bare Si(111), with adatoms and rest atoms (2×2), Cl atom (bonded to Si of the surface) of reacted SiCl4 (split into Cl3Si (on Si) and Cl (on Si)), coverage 0.65 per nm² / PBEsol ΔSCF on r2SCAN+rVV10 geometries (remark: not checked against measurements; the real surface's full reconstruction is left out; other products may be lower) / Cl 2p3/2 core-level shift (CLS) from the line of Cl bound to Si in gas-phase SiCl4 -3.01 eV
bare monoclinic HfO2(001), Cl atom (bonded to Hf of the surface) of reacted Cl2 (split into Cl (on Hf) and Cl (on O)), coverage 0.95 per nm² / HSE06 ΔSCF on r2SCAN+rVV10 geometries (remark: not checked against measurements; the surface is metastable, as it has a lower form; other products may be lower) / BE(Cl 2p3/2) − BE(Cl 2p3/2, Cl bonded to Cl in Cl2 gas) -3.82 eV
(-111)-oriented monoclinic ZrO2 after surface hydroxylation (4.5 × 10¹⁴ OH/cm² in bridging sites), Cl atom (bonded to B; accepting an H bond from O) of intact adsorbed BCl3, surface coverage 0.75 nm⁻² / PBEsol ΔSCF on r2SCAN+rVV10 geometries (remark: not checked against measurements; a bond of the surface opens) / Cl 2p3/2 core-level shift (CLS) from the line of Cl bound to B in gas-phase BCl3 -2.52 eV
Ir(111)-(2×2)-O (θ = 1/4, fcc sites), Cl atom (in ClSn; bonded to Sn) of reacted SnCl4 (split into ClSn (on Ir) and 3 × Cl (on Ir)), surface coverage 0.98 nm⁻² / r2SCAN ΔSCF on r2SCAN+rVV10 geometries (remark: not checked against measurements; other products may be lower) / Cl 2p3/2 BE shift (after adding the work function of the surface without adsorbates, reference: Cl attached to Sn in SnCl4 vapor) -2.82 eV / Cl 2p3/2 BE shift, initial-state part (adsorbate-free surface WF added, reference: Cl bonded to Sn in gas-phase SnCl4) -0.27 eV / Cl 2p3/2 BE shift due to final-state effects, referenced to Cl bound to Sn in SnCl4 vapor (WF of the adsorbate-free surface added to the BE) -2.55 eV
wurtzite ZnO(10-10) fluorinated to 11.9 F/nm², Cl atom (in AlCl2; bonded to Al; Cl-Al 2.16 Å) of reacted AlCl3 (split into AlCl2 (on F and O) and Cl (on Zn)), surface coverage 0.75 nm⁻² / PBEsol ΔSCF on r2SCAN+rVV10 geometries (remark: not checked against measurements; the surface is metastable, as it has a lower form; other products may be lower) / Cl 2p3/2 core-level shift (CLS) from the line of Cl bound to Al in gas-phase AlCl3 -1.04 eV
uncovered (110) face of tantalum, Cl atom (bonded to 4 Ta of the surface) of reacted MoCl5 (split into Mo (on Ta) and 5 × Cl (on Ta)), surface coverage 0.81 nm⁻² / r2SCAN ΔSCF on r2SCAN+rVV10 geometries (remark: not checked against measurements; other products may be lower) / Cl 2p3/2 BE shift (after adding the work function of the surface without adsorbates, reference: Cl attached to H in HCl vapor) -2.65 eV / Cl 2p3/2 BE shift, initial-state part (adsorbate-free surface WF added, reference: Cl bonded to H in gas-phase HCl) 1.66 eV / Cl 2p3/2 BE shift due to final-state effects, referenced to Cl bound to H in HCl vapor (WF of the adsorbate-free surface added to the BE) -4.31 eV
uncovered (110) face of tungsten, Cl atom (bonded to Ti, and to W of the surface; one of 4 alike) of intact adsorbed TiCl4, surface coverage 0.88 nm⁻² / PBEsol ΔSCF on r2SCAN+rVV10 geometries (remark: not checked against measurements; at best metastable, as a reacted form is lower) / Cl 2p3/2 BE shift (after adding the work function of the surface without adsorbates, reference: Cl attached to Ti in TiCl4 vapor) -2.25 eV
pristine TiN (100) facet, Cl atom (bonded to Ti of the surface) of the adsorbed product of the step SiCl3* → SiCl2* + Cl* (earlier: Si2Cl6 dissociates at its bond to SiCl3; SiCl3 = trichlorosilyl), surface coverage 0.86 nm⁻² / PBEsol ΔSCF on r2SCAN+rVV10 geometries (remark: not checked against measurements; the program warned about the relaxation's electronic state; the product may have lower forms) / Cl 2p3/2 BE shift (after adding the work function of the surface without adsorbates, reference: Cl attached to Si in Si2Cl6 vapor) -5.66 eV
bare Au(111), Cl atom (in Cl3Ti; bonded to Ti; one of 3 alike) of the adsorbed product of the step TiCl4 → TiCl3* + Cl*, coverage 0.86 per nm² / PBEsol ΔSCF on r2SCAN+rVV10 geometries (remark: not checked against measurements; the real surface's full reconstruction is left out; the product may have lower forms) / Cl 2p3/2 BE shift (after adding the work function of the surface without adsorbates, reference: Cl attached to Ti in TiCl4 vapor) -2.51 eV